Simulation summary

- tetragonal Cs2LuTa2O8 (space group P4/mmm): r²SCAN (remark: doubtful: it includes the strain energy of another functional's geometry) formation energy -2.7 eV per atom
- LiAuI4 (space group P21/c), +1.5% biaxial strain in the (001) plane, other dimensions held: HSE06@PBE calculated smallest direct gap 1.182 eV
- Sb2Ga2PAs3 (space group Pm): LDA hole mass (harmonic mean over directions) 0.371 m_e
- rhombohedral PtAl (space group R-3m): TPSS formation energy -0.8 eV per atom [measured: PtAl (P213): formation enthalpy = -47.95 kcal/mol (298 K)]
- MgZnO2 (space group Pmn21): GGA-PBEsol (remark: doubtful: it includes the strain energy of another functional's geometry) energy relative to the Pm order -1.734 meV/atom
- trigonal WSiC2 (space group P3m1), -0.5% uniaxial deformation along [11-20]: GGA-PBEsol volume 11 Å³ per atom
- GeInSbSe4, 2D form: HSE06@PBE calculated band gap 0.6 eV
- tetragonal TaSbV2O10 (space group P4), +0.8% biaxial strain parallel to (001): RPBE (remark: doubtful) hole mass (harmonic mean over directions) 2.040 m_e
- InGaS2 (space group R3m): PET-OMAD-S+D3(BJ) (machine-learned potential) formation energy -0.6 eV per atom
- orthorhombic ordered Mg0.6Cd0.4O (space group Immm), +2% biaxial strain parallel to (001): GGA-PBE mean electron effective mass 0.25 electron masses
- triclinic SbTiNbO6 (space group P-1): GGA-PBEsol hole mass (harmonic mean over directions) 0.931 m_e
- monoclinic Hf3PtSi4 (space group Pm): PET-OMat-S (machine-learned potential) bulk modulus 135 GPa